First-principles data

Within CCSD(T)//ωB97X-D3(BJ), the gas-phase dissociation N2 → N + N (parent molecule: nitrogen) (remark: not checked against measurements) is found to have a bond dissociation energy at 0 K of 9.56 eV. Within DFT-PBEsol, the band of the Si-H stretch of SiH3 bonded to C (the higher in wavenumber of 2 such; one mode per cell) at the reacting site after the step SiH4(g) → SiH3* + H* (at the two atoms of one dimer (bare Si and bare C)) on silicon (001) (clean, 2x1 reconstruction) (cell area 2.4 nm²) (remark: the product may have lower forms) is found to have a mean internuclear distance r of the bonds taking part in the stretch of 1.499 Å. the reaction TeHCl(g) + e⁻ → TeCl⁺(g) + H(g) + 2e⁻ was studied in ωB97M-V//ωB97X-D3(BJ) (remark: not checked against measurements), where its thermochemical onset at 0 K equals 11.43 eV. Within ωB97M-V//ωB97X-D3(BJ), the gas-phase dissociative ionization e⁻ + Hf(NMe2)2(OH)2 → Hf(NMe2)2(OH) + OH⁺ + 2 e⁻ (remark: not checked against measurements) is found to have a thermochemical onset at 0 K of 18.74 eV. A surface N atom (bonded to 2 H and Si, and to Hf of the adsorbate; 0.2 Å above the adsorbate-free surface's top heavy atom) beside the adsorbed product of the step N-H* + Hf(OtBu)4 → N-Hf(OtBu)3* + tBuOH on β-Si3N4(0001) with 6.0 NH2 and 6.0 NH per nm² (coverage 0.67 per nm²) was studied in HSE06 ΔSCF on r2SCAN+rVV10 geometries (remark: its lab check passed, but had no case like this; the product may have lower forms), where its N 1s core-level binding energy (CLBE, from the surface's pre-adsorption vacuum level, aligned to one measured peak) equals 402.67 eV and its ΔE_B(N 1s) relative to the substrate line equals 2.23 eV. the intermediate in the aqueous cleavage of the Ge-Ge bond of GeH3-GeH3 (a cluster model of germanium) by water (3 further explicit waters, in pure water, direct path with no adduct; at this point: with the bond broken and a new group on the center) was studied in B3LYP-D4/C-PCM, where its Ge–Ge distance to the leaving group equals 4.256 Å, its Ge–O bond distance (new bond) equals 1.885 Å and its angle θ between the newly formed bond and the bond to the leaving group (LG) equals 42 degrees. the aqueous conversion of [Cu(C2HO4)(H2O)2] (roughly seesaw, singlet, ligand bound by 2 carboxyl O, protonated at carboxyl O) to [Cu(C2HO4)(H2O)] (T-shaped, singlet, ligand bound by 2 carboxyl O, protonated at carboxyl O) (balanced by liquid water; ligand, in any protonation state: oxalate) was studied in LC-ωPBE-D3(BJ)/SMD//B3LYP-D4 with no outer waters (remark: not checked against measurements), where its Gibbs energy change under standard-state conditions at 25 °C equals -6.1 kJ mol⁻¹. Within optB88-vdW//rev-vdW-DF2, the reaction cod* + O* → cyclo[CCH2CH2CHCHCH2CH2CH]* + OH* on Ir(111) (cod: 1,5-cyclooctadiene) (remark: not checked against measurements) is found to have a ΔE_rxn (species adsorbed separately) of -0.10 eV. Within DFT-PBEsol, a single nickel atom on the (110) face of molybdenum (remark: the same calculation in r2SCAN+rVV10 missed its lab check on barriers) is found to have an adatom migration barrier for hopping in the most favourable direction of 0.442 eV. Within ωB97X-D3(BJ), gaseous Nb(OMe)2⁻ (triplet, anion of: dimethoxoniobium) is found to have a Hirshfeld charge on Nb of -0.23 e, a Hirshfeld partial charge of each methoxide ligand of -0.39 e, a Hirshfeld spin population ρ_spin(Nb) of 2.02 and a Hirshfeld spin population of each OMe group of -0.01. Within DFT (r2SCAN), oxygen hopping between interstitial positions in cubic Al (Fm-3m, No. 225) (at the highest-energy saddle point for 3D diffusion, O coordinated by 4 Al) is found to have a lower vibrational energy ħω of O perpendicular to the migration path (host atoms fixed) of 36 meV and an upper local-mode energy ħω_⊥ of oxygen transverse to the path (frozen host) of 77 meV. the aqueous equilibrium [WO2Cl2(OH)(H2O)]⁻ ⇌ [WO2Cl2(OH)2]²⁻ + H⁺ was studied in ωB97M-V/SMD//B3LYP-D4 with 12 explicit outer waters plus a DLPNO-CCSD(T) correction found without them (remark: the same calculation in ωB97M-V/SMD missed its lab check; the method's mean absolute error on like measurements is 1.9 log units), where its −log₁₀ K_a (T = 25 °C) equals 4.3. the gas-phase dissociative ionization e⁻ + PdCp(allyl) → Pd(allyl) + Cp⁺ + 2 e⁻ was studied in B2GP-PLYP-D3(BJ)//ωB97X-D3(BJ) (remark: not checked against measurements), where its thermochemical onset at 0 K equals 11.65 eV. The reaction [C6H4N3]* + Ru(EtCp)2 → EtCp* + [C6H4N3]Ru(EtCp)* (Ru(EtCp)2 = bis(ethylcyclopentadienyl)ruthenium) at a full inhibitor layer of benzotriazole (bound by benzotriazole → C6H4N3* + ½ H2; 5.0 per nm²) on bare TiN(100) (1.78 nm² cell) was studied in optB88-vdW//r2SCAN+rVV10 (remark: not checked against measurements; a surface atom is drawn up, over an unknown barrier; from a constrained structure, not a true saddle; its electronic state is in doubt), where its ΔE_TS (vs. separated reactants) equals 11.86 eV and its activation energy from the adsorbed state equals 12.76 eV. Within LAK on r2SCAN geometries, an O atom (bonded to 2 Ga and 1 Zn at 1.81 to 1.98 Å) in a-InGaZnO4 obtained at a quenching rate of 270 K ps⁻¹ (pristine, quenched model 7) (remark: such values missed their lab check; a learned potential made the glass) is found to have a ¹⁷O NMR quadrupolar coupling parameter C_Q of 5.09 MHz. the reaction Pt(MeCp)(CH3)3(g) + SiH2Cl2(g) → PtSi(s) + cyclo[C(CH2)CHCHCHCH](g) + 3/2 C2H4(g) + 2 H2(g) + 2 HCl(g) was studied in ωB97M(2) with measured sublimation enthalpies and rev-vdW-DF2's formation energy of the solid (remark: the same calculation in ωB97M-V missed its lab check), where its enthalpy change of the reaction at 298 K equals 1.50 eV. Within harmonic transition-state theory on RPBE//rev-vdW-DF2, the reaction Ru(C6H6)(chd)* → Ru(cyclo[CCHCHCHCHCH])(chd)* + H* on Ru(0001) precovered with 3.8 CO per nm² (1.59 nm² cell, chd: 1,3-cyclohexadiene) (remark: any barrier to entering the layer is left out) is found to have a log10 of the reactive sticking probability at 300 °C, assuming no blocking by the layer of -11.4. A Si dangling bond (backed by three Si, a centre of the Pb family) near the interface of Si(111) surface covered with SiO2 (depth in Si = 0.9 Å, relative to interface 2) was studied in hybrid DFT (HSE06) (remark: one site in one model), where its total spin moment in charge state 0 equals 1 μ_B, its nearest-neighbor distance of the Si atom, to Si, charge state 0 equals 2.329 Å, its IAO partial charge on Si (charge state 0) equals -0.01 e and its maximum Hirshfeld spin moment on a single atom (Si), charge state 0 equals 0.58 μ_B. A surface Ru atom (bonded to 6 Al and 4 Ru, and to Si of the adsorbate; 0.1 Å below the adsorbate-free surface's top heavy atom) beside intact adsorbed SiF4 on clean RuAl(110) (adsorbate coverage of 1.00 per nm²) was studied in RPBE ΔSCF on r2SCAN+rVV10 geometries (remark: its lab check passed, but had no case like this; partly dissociated, with a bond stretched by over 18%; at best metastable, as a reacted form is lower), where its ΔE_B(Ru 3d5/2) relative to the substrate line equals 0.09 eV. Within DFT-PBEsol, the In2Se3 monolayer (α-In2Se3 type) (ε_xx = ε_yy = +4%, geometry optimized from a polar structure, bottom metal CN = 4, top metal CN = 6) (remark: not checked against measurements) is found to have a lattice constant a of 4.185 Å, a vertical distance between the topmost and bottommost atoms of 6.53 Å, a height of the middle anion above the metals' mean of 0.461 Å, a 2D polarization P_z (+z upward, normal to the layers) of -10.23 pC/m, an electrostatic potential offset of the upper vacuum from the lower vacuum of -1.155 V and a mean in-plane 2D stress (positive if tensile) of 3.23 N/m. Within PBEsol (partly with r2SCAN force constants) + T-matrix and Boltzmann transport, Ga on C's site in 3C-SiC (F-43m) (charge -1, no free-carrier scattering, 1e20 defects/cm³) (remark: the same calculation in r2SCAN missed its lab check on dopants that give free carriers; the defect's scattering is probably a little low; may not be converged in the phonon mesh) is found to have a κ_L at 200 K of 268 W m⁻¹ K⁻¹, a κ_L at 400 K of 148 W m⁻¹ K⁻¹ and a κ_L at 600 K of 106 W m⁻¹ K⁻¹. Within DFT-PBEsol, polar orthorhombic (Pca21) HfO2 with La on 6.25% of the cation sites and compensating vacancies on 1.56% of the O sites ((001) film at +1% biaxial strain, one quasi-random Hf30La2O63 cell, single domain, axis 1 the long one and 3 along the polarization as counted from fluorite) (remark: not checked against measurements) is found to have an effective piezoelectric coefficient d33,f of a clamped film along the film normal of -4.93 pm/V. the reaction Cu(hfac)2* → Cu(CF3C(O)CC(CF3)O)(hfac)* + H* on Al-terminated θ-CuAl2(001) precovered with 2.7 CH3 per nm² (1.83 nm² cell, hfac: hexafluoroacetylacetonate) was studied in harmonic transition-state theory on RPBE//rev-vdW-DF2 (remark: the barrier may be too high, as the path starts above the reactants' lowest state; the surface itself rearranges; may be too fast, as any rise to the separated fragments isn't counted), where its log10 of the reactive sticking probability at 300 °C, assuming no blocking by the layer equals -6.9. the gas-phase dissociation MoMeCl3⁻ → MoCl3 + CH3⁻ was studied in ωB97M-V//ωB97X-D3(BJ) (remark: not checked against measurements), where its dissociation energy at 0 K equals 4.61 eV. Within ωB97M-V//ωB97X-D3(BJ), the gas-phase dissociative electron attachment e⁻ + iPrOH → CH3CH(CH2)OH + H⁻ (parent molecule: isopropanol) (remark: not checked against measurements) is found to have a thermochemical onset at 0 K of 3.57 eV. The etch step (*Ge)2(*GeH)SiH + Cl2(g) → (*Ge)2SiHCl + *GeHCl (Cl2 breaking the Si-Ge dimer bond) on Si0.5Ge0.5(100)(2×1) with one H per dimer atom (one Si at the site coordinated before the step to H at 1.49 Å and Ge at 2.38, 2.39 and 2.44 Å, 1.22 nm² simulation cell) was studied in HSE06-D3(BJ)//r2SCAN+rVV10 with a ωB97M-V cluster correction (remark: not checked against measurements; one random arrangement of the alloy), where its reactant adsorption energy before reaction (negative means binding) equals -0.16 eV and its E(product) − E(separated reactants) equals -3.28 eV. Ga on Sn's site in rutile SnO2 (P42/mnm) (charge +1, spin 1, about C2v symmetry, nucleus: Sn with 6 O at 2.06 to 2.07 Å, 4.68 Å from the atom with the most spin, mean of 2 alike) was studied in PBEsol on HSE06 geometries (remark: not a gapped ground state in this method), where its ∫(ρ↑ − ρ↓) dV over the atom's Voronoi cell equals -0.001 electrons. Within rev-vdW-DF2, Br substituting for one Nb atom at a depth of 3.3 Å in Si-terminated NbSi2(10-12) (relaxed Br position: off-site) (remark: this method missed its lab check on pure metals; a host atom moved far off its site; metastable, as a structure with a displaced host atom lies over 1 eV lower) is found to have a ΔE for host + HBr(g) → host with Br replacing one Nb + ½ H2(g) + Nb(s) of 5.09 eV. moncheite (PtTe2) (cell and coordinates from the r²SCAN meta-GGA) was studied in r2SCAN + Boltzmann transport with a constant relaxation time (remark: this method missed its lab check on Hall coefficients for a constant mean free path; without dispersion, so weakly bound layers or chains may lie too far apart), where its initial slope dρ_H/dB of the ordinary Hall resistivity for B ∥ a at 295 K (negative if electron-like) equals -7.34 ×10⁻¹⁰ m³/C, its low-field ordinary Hall coefficient R_H at 295 K for B ∥ c equals -7.57 ×10⁻¹⁰ m³/C and its direction-averaged initial slope dρ_H/dB of the ordinary Hall resistivity at 295 K (negative if electron-like) equals -7.41 ×10⁻¹⁰ m³/C. ZrO2:Gd (Pca2₁, 6.25% cation-site substitution, 1.56% of O sites vacant for charge balance) ((001) growth plane, +1% biaxial strain, disorder represented by a single quasi-random Zr30Gd2O63 supercell) was studied in DFT-PBEsol (remark: not checked against measurements), where its average clamped static dielectric constant equals 28.4, its through-thickness static dielectric constant at fixed strain equals 31.3, its average high-frequency dielectric constant ε_∞ equals 5.42, its static dielectric constant along the long a axis at fixed strain equals 23.2, its clamped static relative permittivity along b equals 30.6 and its static k value along the polar c axis at fixed strain equals 31.3. Within r2SCAN+rVV10, tetrakis(dimethylamido)hafnium adsorbed on bare Pt(111) (1.07 nm² cell) (remark: its electronic state is in doubt) is found to have an adsorption energy for molecular (undissociated) adsorption, negative if favourable of -4.27 eV. HfO2:Gd,Ce (P21/c monoclinic), Gd on 12.5% and Ce on 6.25% of cation sites, compensating vacancies on 3.12% of O sites (fully relaxed, single Hf26Gd4Ce2O62 SQS) was studied in DFT (r2SCAN) (remark: not checked against measurements), where its shortest axis of the pseudocubic unit cell equals 5.210 Å, its intermediate pseudocubic lattice parameter equals 5.215 Å and its pseudocubic long-axis length equals 5.382 Å.